DFT results

Q: What does HSE06 give for In₄PSb₃ (I4̄2m)?
A: The formation energy per atom is -0.23 eV/atom.

Q: What does r2SCAN give for AgCd₂AlSe₄ (P1) (P1 order with 58% unlike pairs)?
A: The formation energy per atom is -0.70 eV/atom.

Task: estimate the MACE-MPA-0 (machine-learned potential) result for Co₂Pt₂Ni₃ (R3m).
Answer: formation energy per atom 0.02 eV/atom

Q: What does SCAN+rVV10 give for Pd₄B (R3̄m) (remark: doubtful: it includes the strain energy of another functional's geometry)?
A: The formation energy per atom is -0.17 eV/atom.

Q: What does MACE-MPA-0 (machine-learned potential) give for UNi₂Ge₂ (I4/mmm)?
A: The formation energy per atom is -0.35 eV/atom.

Task: estimate the vdW-DF-C09 result for chalcopyrite cadmium tin arsenide (remark: doubtful: it includes the strain energy of another functional's geometry).
Answer: formation energy per atom -0.05 eV/atom
In experiments on it, the formation enthalpy is -60.7 kJ/mol.

Q: What does HSE06 give for TaZnAl2 (P4/mmm) (remark: doubtful: it includes the strain energy of another functional's geometry)?
A: The formation energy per atom is -0.20 eV/atom.

Task: estimate the PBEsol result for MnCdZn₂ (I4/mmm).
Answer: formation energy per atom 0.16 eV/atom

Task: estimate the SevenNet-l3i5 (machine-learned potential) result for Mn3Sn2Se2 (R-3m).
Answer: formation energy per atom -0.28 eV/atom

Task: estimate the AM05 result for In₂GaBP₄ (I4̄2m) (remark: doubtful: it includes the strain energy of another functional's geometry).
Answer: formation energy per atom -0.15 eV/atom

Q: What does rev-vdW-DF2 give for Pt₂NbGe₂ (I4/mmm) (remark: doubtful: it includes the strain energy of another functional's geometry)?
A: The formation energy per atom is -0.07 eV/atom.

Q: What does r2SCAN+D3(BJ) give for LiYBr₄ (P2/m)?
A: The formation energy per atom is -2.20 eV/atom.

Q: What does GAM give for Ti₂TaNbCo₂Al₁₀ (I4/mmm)?
A: The formation energy per atom is -0.24 eV/atom.

Task: estimate the r2SCAN result for ScAu₆Zn (Cm) (remark: doubtful: it includes the strain energy of another functional's geometry).
Answer: formation energy per atom -0.31 eV/atom

Task: estimate the r2SCAN result for Cd₅Zn₂STe₆ (Cm).
Answer: formation energy per atom -0.59 eV/atom

Task: estimate the HSE06 result for rhombohedral NiLa₂MnO₆.
Answer: formation energy per atom -2.69 eV/atom

Task: estimate the HSE06 result for TaIr₃O₈ (R3̄) (remark: doubtful: it includes the strain energy of another functional's geometry).
Answer: formation energy per atom -1.22 eV/atom

Q: What does r2SCAN-L give for BeZrIrAl (P4̄3m) (remark: doubtful: it includes the strain energy of another functional's geometry)?
A: The formation energy per atom is -0.50 eV/atom.

Q: What does HSE06+D3(BJ) give for sodium hydrogen selenide (NaHSe) (P4/nmm) (remark: doubtful: it includes the strain energy of another functional's geometry)?
A: The formation energy per atom is -0.66 eV/atom.
Experiment gives NaHSe (II, R-3m) a formation enthalpy of -116.3 kJ/mol.

Task: estimate the r2SCAN result for CaCdZn₂O₄ (P3m1).
Answer: formation energy per atom -1.82 eV/atom

Q: What does OFR2 give for ZrRhP (Pnma) (remark: doubtful: it includes the strain energy of another functional's geometry)?
A: The formation energy per atom is -1.32 eV/atom.

Q: What does r2SCAN give for YScTa2O8 (I-4)?
A: The formation energy per atom is -3.50 eV/atom.

Q: What does PBEsol give for BaGeF (R3̄m)?
A: The formation energy per atom is -2.16 eV/atom.

Task: estimate the r2SCAN result for Zn₂Si₂P₃Bi (C2).
Answer: formation energy per atom -0.18 eV/atom

Task: estimate the PET-MAD-S 1.6 (machine-learned potential) result for TiAgZn6 (P4/mmm).
Answer: formation energy per atom -0.13 eV/atom

Task: estimate the PET-MAD-S 1.6 (machine-learned potential) result for Sc₄IrCu₃ (I4/mmm) (I4/mmm order with 42% unlike pairs).
Answer: formation energy per atom -0.51 eV/atom

Task: estimate the PET-OMat-S (machine-learned potential) result for La₂Ru₃CoPb₄ (P4̄m2).
Answer: formation energy per atom 0.09 eV/atom

Q: What does HSE06 give for Ca2Rh3Pt (R-3m) (remark: doubtful: it includes the strain energy of another functional's geometry)?
A: The formation energy per atom is -0.65 eV/atom.

Task: estimate the r2SCAN+SOC result for ScPt6Ag (P4/mmm).
Answer: formation energy per atom -0.53 eV/atom

Task: estimate the SCAN result for FeGa₂ (P4/mmm) (remark: not the ground state; doubtful: it includes the strain energy of another functional's geometry).
Answer: formation energy per atom -0.11 eV/atom

Q: What does HSE06 give for AuSnBi (P3m1) (remark: doubtful: it includes the strain energy of another functional's geometry)?
A: The formation energy per atom is 0.01 eV/atom.

Task: estimate the r2SCAN result for Hf₂Mn₃Ga (R3̄m).
Answer: formation energy per atom -0.12 eV/atom